Calculated properties

| formula | symmetry | case | method | remark | ΔE_f [eV per atom] | experiment |
|---|---|---|---|---|---|---|
| Nb3Co4Al5 | Pm, no. 6 | - | r2SCAN | - | -0.19 | - |
| MgZnHf2O6 | R3, no. 146 | - | MACE-MPA-0+D3(BJ) (machine-learned potential) | - | -3.13 | - |
| BaSrTiO4 | I4mm, no. 107 | - | revPBE | doubtful: it includes the strain energy of another functional's geometry | -2.78 | BaSrTiO4 (phase not stated): formation enthalpy -2276.1 kJ/mol |
| YCoNi3B | C222, no. 21 | - | TPSS | doubtful: it includes the strain energy of another functional's geometry | -0.42 | - |
| WMo | Cmmm | - | r2SCAN | doubtful: it includes the strain energy of another functional's geometry | 0.01 | - |
| SnGeSb4Se8 | Cm, no. 8 | - | LDA | doubtful: it includes the strain energy of another functional's geometry | -0.26 | - |
| Sr2NbTiO6 | P4/mmm, no. 123 | - | PBE | - | -3.14 | - |
| Sn2GeSSe5 | Cm | sheet, 1 layer | PET-OMat-S+D3(BJ) (machine-learned potential) | - | -0.23 | - |
| MoReSe3S | - | 2D slab | PBE | - | -0.43 | - |
| ordered SnS1.5Te0.5 | R-3m, no. 166 | - | LDA | doubtful: it includes the strain energy of another functional's geometry | -0.38 | - |
| TiVSiGe | Pmm2 | - | PBE | - | -0.34 | - |
| InLiO | P4/mmm, no. 123 | - | PW91 | doubtful: it includes the strain energy of another functional's geometry | -1.17 | - |
| Ga4Sb2AsP | P-42m, no. 111 | - | PBE | - | -0.22 | - |
| tetragonal thallium indium ditelluride | - | - | PBE | - | -0.36 | - |
| BaCa3Zn2N4 | Amm2, no. 38 | - | PBE | - | -0.54 | - |
| TiW2NiGe8 | Pm, no. 6 | - | LAK | doubtful: it includes the strain energy of another functional's geometry | 0.11 | - |
| PbSi7 | R3m, no. 160 | - | PBEsol | - | 0.18 | - |
| palladium ditelluride | Pa-3, no. 205 | - | r2SCAN | doubtful: it includes the strain energy of another functional's geometry | -0.30 | PdTe2 (P-3m1): formation enthalpy -75.75 kJ/mol, or -0.2617 eV/atom (298.15 K, solution calorimetry) |
| Ag3SbO4 | P-43n, no. 218 | - | SevenNet-0 (machine-learned potential) | - | -0.60 | - |
| TaNbN | P4/nmm, no. 129 | - | PBEsol | - | -0.85 | - |
| Cd2HfO4 | Pbam, no. 55 | - | MACE-MPA-0 (machine-learned potential) | - | -2.21 | - |
| ZrTi2NbN4 | R3m, no. 160 | - | PBEsol | - | -1.72 | - |
| PdTaNbSe6 | Cm, no. 8 | - | PET-OMAD-S (machine-learned potential) | doubtful: it includes the strain energy of another functional's geometry | -0.71 | - |
| Ca3SnH2 | Cmcm, no. 63 | - | PET-OMat-S (machine-learned potential) | - | -0.64 | - |
| WMo2VS8 | Pmm2, no. 25 | - | r²SCAN+D3(BJ) | - | -1.03 | - |
| Sc3P2 | P4/m, no. 83 | - | r2SCAN | doubtful: it includes the strain energy of another functional's geometry | -1.36 | - |
| ordered PbSi1.5Ge2.5 | Cm, no. 8 | - | PBE | - | 0.18 | - |
| TaHfSe4 | P2/m, no. 10 | 2D slab, 1 layer | LDA | doubtful: it includes the strain energy of another functional's geometry | -0.98 | - |
| Pd3Au2Ag | Amm2, no. 38 | - | PET-OMat-S (machine-learned potential) | - | -0.07 | - |
| La3ScGe3 | P-6m2, no. 187 | - | PW91 | doubtful: it includes the strain energy of another functional's geometry | -0.73 | - |
| Ba4Zn3CdO4Se4 | Pm | - | PW91 | doubtful: it includes the strain energy of another functional's geometry | -1.73 | - |
| Nb2CO | R-3m, no. 166 | - | PBE | - | -1.20 | - |